DFT results

CaC2-III (C2/m) by the study of doping limits (r2SCAN+rVV10, against HSE06's band edges) => higher doping limit 2.78 eV